DFT results

LAK on r²SCAN geometries gives an O atom (bonded to 2 In and 1 Zn; 3.72 Å from the defect) at an O vacancy holding two H (charge +2; as one H on metal and a hydroxyl; the missing O was bonded to 3 In; nearest metals In at 2.0 Å, In at 2.1 Å, In at 2.3 Å, Zn at 3.1 Å and In at 3.2 Å) in amorphous InGaZnO4 (a-InGaZnO4) (remark: such values missed their lab check; a learned potential made the glass) a NQCC C_Q for ¹⁷O of 2.94 MHz.